* Au4Cu5 [I4/mmm], Zn_Cu (next to 6 Au and 6 Cu), 1 in 15: WC N(E) within ~0.4 eV of EF 0.251 states/eV per atom
* In8Te3Se2S3 [Cm], neutral V_Te (site 1 of 3), 48-atom cell: r2SCAN+SOC N(E) within ~0.4 eV of EF 0.292 states/eV per atom
* CoPt6Ni5 [P4/mmm], neutral Pt_Ni (site 2 of 3), 48-atom cell: r²SCAN N(E) within ~0.4 eV of EF 0.956 states/eV per atom, spin polarization near EF -57.88 %, total magnetization of the cell 35.27 μ_B, highest spin magnetic moment among all atomic sites 2.212 μ_B
* NbCo3Ni3Al [Amm2]: vdW-DF N(E) within ~0.4 eV of EF 1.026 states/eV per atom, spin polarization near EF -31.87 %, highest spin magnetic moment among all atomic sites 0.770 μ_B